Computed values

Formula & Space group & System & Method & Average isomer shift relative to CaSnO$_3$ or SnO$_2$ [mm/s] \\
\hline
intermetallic Y$_4$PdSn$_3$ & Pmm2, #25 & 119Sn Mössbauer resonance & r²SCAN & 1.85 \\
C10H22O4SeSn2 & P-1 & 119Sn Mössbauer spectrum & r2SCAN+rVV10 & 1.35 \\
Sn3Te2S & Immm & 119Sn Mössbauer spectrum & r2SCAN+rVV10 & 3.59 \\
intermetallic Y$_3$GaSn$_2$ & Pnma, #62 & 119Sn Mössbauer resonance & r²SCAN & 1.80 \\
Ba2Ir2InSn3 & Cm & 119Sn Mössbauer spectrum & r²SCAN & 1.86 \\
SrFeSn3 & I4mm & 119Sn Mössbauer spectrum & r²SCAN & 2.22 \\
Sr2CaPt4Sn3 & P-4m2 & 119Sn Mössbauer spectrum & r²SCAN & 1.66 \\
FeSn3 & I41/acd & 119Sn Mössbauer spectrum & r²SCAN & 2.25 \\
intermetallic Sr$_2$Pd$_4$GaSn$_3$ & P$\bar{4}$m2, #115 & 119Sn Mössbauer resonance & r²SCAN & 1.83 \\
lanthanum tin arsenide (La$_8$Sn$_5$As) & I$\bar{4}$, #82 & 119Sn Mössbauer resonance & r²SCAN & 1.92 \\
intermetallic Y$_4$InSn$_3$ & Pmm2, #25 & 119Sn Mössbauer resonance & r²SCAN & 1.86 \\
silver gold tin telluride (AgAuSn$_2$Te$_4$) & P2/m, #10 & 119Sn Mössbauer resonance & r2SCAN+rVV10 & 2.76 \\
Ba2Rh3AgSn4 & P-4m2 & 119Sn Mössbauer spectrum & r²SCAN & 1.88 \\
Ca2PtSn3 & Cm & 119Sn Mössbauer spectrum & r²SCAN & 2.03 \\
KSnO2 & P-1 & 119Sn Mössbauer spectrum & r²SCAN & 1.38 \\
intermetallic Y$_3$IrSn$_2$ & Pnma, #62 & 119Sn Mössbauer resonance & r²SCAN & 1.75 \\
intermetallic Sr$_2$RhCu$_3$Sn$_4$ & P$\bar{4}$m2, #115 & 119Sn Mössbauer resonance & r²SCAN & 1.89 \\
Sn$_4$O(PO$_4$)$_2$ & P2$_1$/c, #14 & 119Sn Mössbauer resonance & r²SCAN & 3.31 \\
Cu$_{10}$ZnFe$_4$Sn$_5$S$_{20}$ & I$\bar{4}$2m, #121 & 119Sn Mössbauer resonance & r²SCAN & 1.76 \\
intermetallic BaSn$_5$ & P6/mmm, #191 & 119Sn Mössbauer resonance & r²SCAN & 2.55 \\
intermetallic Ca$_3$IrSn$_3$ & C2/m, #12 & 119Sn Mössbauer resonance & r²SCAN & 1.90 \\
intermetallic Y$_2$MgSn$_9$ & P4/mmm, #123 & 119Sn Mössbauer resonance & r²SCAN & 2.57 \\
intermetallic NiCuSn$_2$ & P2$_1$/m, #11 & 119Sn Mössbauer resonance & r²SCAN & 2.05 \\
intermetallic Fe$_2$Sn$_3$ & P$\bar{4}$c2, #116 & 119Sn Mössbauer resonance & r²SCAN & 2.12 \\